Calculated properties

Calculations on Ga₂AsBi [P-4m2] (external pressure of 1.5 GPa) with r²SCAN yield an average volume per atom of 22.1 Å3/atom. Calculations on Ni3BP [Cmcm] with GGA-PBE yield a formation energy of -0.19 eV/atom.